Calculated properties

When BiSc$_6$S$_4$ (Cmcm) is calculated with r²SCAN, the shear modulus is 43.2 GPa, the Young's modulus E is 112 GPa, the Poisson ratio is 0.30, the density ρ is 4.65 g cm⁻³, the inverse volume compressibility is 91.0 GPa and the universal anisotropy index A^U is 0.47. When BiSbO$_3$ (Pnnm) is calculated with r²SCAN+rVV10, the shear modulus is 16.6 GPa, the Young's modulus E is 43.3 GPa, the Poisson ratio is 0.30, the density ρ is 7.19 g cm⁻³, the inverse volume compressibility is 31.2 GPa and the universal anisotropy index A^U is 5.5. We ran r²SCAN on CaRhAl$_{11}$ (C2/m) and found that its shear modulus is 44.7 GPa, its Young's modulus E is 115 GPa, its Poisson ratio is 0.29, its density ρ is 3.32 g cm⁻³, its inverse volume compressibility is 90.0 GPa and its universal anisotropy index A^U is 0.30. When Pt3Ge2 (Pnma) is calculated with r²SCAN, the shear modulus is 56.1 GPa, the Young's modulus E is 153 GPa, the Poisson ratio is 0.36, the density ρ is 15.1 g cm⁻³, the inverse volume compressibility is 181 GPa and the universal anisotropy index A^U is 0.27.